hercynite (ferrous aluminate) by r²SCANh -> spin moment per Fe atom 3.29 μB
melilite-type Sr2CdGe2OS6 by B3LYP -> heat of formation -1.40 eV/atom